compound & case & theory & remark & result \\
\hline
amorphous InGaZnO$_4$ with a low mass density of 5.53 g cm⁻³ & O atom (neighbours Zn at 1.95 Å (which has 4 O), Zn at 1.95 Å (4 O), Zn at 2.02 Å (4 O), Zn at 2.04 Å (4 O); 3.45 Å from the defect) at an O vacancy (charge 0; the missing O was bonded to 1 In, 1 Ga and 1 Zn; nearest metals Zn at 1.4 Å, Ga at 1.7 Å, In at 1.9 Å, Zn at 2.8 Å and Zn at 3.4 Å) & r2SCAN & such values missed their lab check; a learned potential made the glass & ¹⁷O NMR quadrupolar coupling parameter C_Q 3.20 MHz; η$_Q$ 0.49 \\
amorphous In-Ga-Zn oxide (In:Ga:Zn = 2:1:1) & O atom (bonded to 3 In and 1 Zn at 1.96 to 2.30 Å), defect-free, quenched sample 4 & r2SCAN with semicore states & such values missed their lab check; a learned potential made the glass & ¹⁷O NMR quadrupolar coupling parameter C_Q -2.23 MHz \\